Calculated properties

| Formula | Symmetry | System | Theory | Remark | Defect formation energy at mid-gap [eV] | Energetically most favorable charge state, Fermi level halfway between VBM and CBM [e] |
|---|---|---|---|---|---|---|
| MgO (magnesia) | Fm$\bar{3}$m | scandium replacing magnesium, using elemental reference phases for the atomic chemical potentials | rev-vdW-DF2 with HSE06 band edges | not checked against measurements | -1.55 | 1 |